First-principles data

- CaAl2Si2-type BaCd2As2(10-11) surface, 13.9 Å film: r²SCAN mean nearest-neighbor separation 2.808 angstrom, slab thickness between the outermost nuclei 13.55 angstrom, minimum distance between any two atoms 2.605 angstrom
- Ca4Te3Se (space group Pm-3m): HSE06@PBE theoretical largest Eg near the Fermi energy 2.460 eV, theoretical E_LUMO − E_HOMO 2.460 eV
- Si2 Ta1, (001)-cut slab, about 8 Å thick, with Al for the outermost Si: r2SCAN+D3(BJ) workfunction 3.10 eV
- Sn2PbMg3Se6 (space group C2/m): GLLB-SC (remark: doubtful) electron effective mass m* 0.29 mₑ
- As1 O4 Sb1, nanosheet: r²SCAN ionization potential 7.00 eV
- AuCuSn2 (space group Imm2): MACE-MPA-0 (machine-learned potential) volume per atom 21.7 Å³/atom
- ordered CsMgBr1.5I1.5 (space group Pm), Te dopant on an I site (site 1 of 3), 16.7% Te: r2SCAN+D4 theoretical largest Eg near the Fermi energy 3.175 eV, theoretical E_LUMO − E_HOMO 0.000 eV
- TiTaAgAl3 (space group Amm2): GGA-PBE DOS near EF (about ±0.4 eV) 0.492 states/eV per atom
- N1 W1(10-10) surface (space group P63mc), 7.6 Å film: PET-OMat-S (machine-learned potential) surface energy 1.23 J m⁻²
- ordered In0.25Ga0.25Al0.5N(010) surface (space group Cm), 6.5 Å film: r²SCAN mean nearest-neighbor separation 1.872 angstrom, slab thickness between the outermost nuclei 5.141 angstrom, minimum distance between any two atoms 1.786 angstrom
- ordered Sn0.375Ge0.625 (space group P-43m): GFN1-xTB (tight binding) ΔE_mix vs. Fd-3m Ge and Fd-3m Sn -183.4 meV atom⁻¹
- orthorhombic tridymite (SiO2) (space group C2221), neutral Si vacancy, 36-atom cell: r²SCAN total spin magnetic moment of the cell 2 μB, maximum local spin moment 0.764 μB
- FeCoPd2 (space group Pmmm), (110) surface, 8.8 Å film: PW91 net magnetic moment μ 1.42 μB/atom
- C7 Hf3 N1 Nb5 (space group Amm2): r²SCAN DOS near EF (about ±0.4 eV) 0.290 states/eV per atom
- zinc-blende GaSb(110) surface, 8.6 Å film: GGA-PBEsol ionization potential 4.53 eV [observed: ionisation energy = 4.76 eV (single crystal, (110) face, photoelectric threshold)]
- Al1 Mo1 Si1(0001) surface (space group P3212), 6.6 Å film: r²SCAN (remark: doubtful: it includes the strain energy of another functional's geometry) surface energy 2.21 J m⁻²